Simulation summary

Formula & System & Method & Remark & Minimum internuclear distance at a collision energy of 10 eV [Å] & Minimum internuclear distance at a collision energy of 30 eV [Å] \\
\hline
an isolated pair of neutral Ru and Tl atoms & lowest electronic state found, head-on collision, by centre-of-mass energy & scalar-relativistic CCSD(T) & not checked against measurements; lacks spin-orbit coupling, which matters here; less sure, as one determinant describes the pair poorly & 1.775 & 1.535 \\